RPBE ΔSCF on r2SCAN+rVV10 geometries predicts that an S atom (in C4H9S; bonded to C, and to 2 Ru of the surface) of reacted BuSH (split into C4H9S (on Ru) and H (on Ru)) on bare RuAl(110) (coverage 1.00 per nm²) (remark: its lab check passed, but had no case like this; other products may be lower) has a BE(S 2p3/2) relative to the Fermi edge with single-line experimental calibration of 162.32 eV.
PBEsol ΔSCF on r2SCAN+rVV10 geometries predicts that an S atom (in C4H4S; bonded to C, and to 2 Mo of the surface) of reacted thiophene (rearranged) on bare Mo(110) (coverage 0.89 per nm²) (remark: its lab check passed, but had no case like this; other products may be lower) has a BE(S 2p3/2) relative to the Fermi edge with single-line experimental calibration of 162.47 eV.